SnV2S6 (C2/m), FM
functional: OFR2
magnetic moment per atom: 0.2 μB/atom

Fe10InSn (C2/m)
functional: mBEEF
theoretical E_gap: 0.0 eV

V5Zn2Al (I4/mmm)
functional: PBEsol
remark: doubtful: the cell is unstable against strain in DFT
elastic tensor component C11: 176.3 GPa
elastic tensor component C12: 205.9 GPa
elastic tensor component C13: 112.9 GPa
elastic tensor component C33: 279.3 GPa
elastic tensor component C44: 97.16 GPa

Mg2AlSi2 (Immm)
functional: r2SCAN
electronic DOS in a window of about ±0.2 eV centered on the Fermi energy: 0.311 states/eV per atom